formula & system & method & remark & impurity segregation energy with respect to the substitutional position in bulk Rh (negative = attractive) [eV] \\
\hline
P at the Σ9 (221)[1-10] symmetric tilt grain boundary in fcc Rh & substituting for Rh 0.6 Å from the boundary plane, one solute atom per 0.87 nm² & r2SCAN meta-GGA & this method missed its lab check & -1.19 \\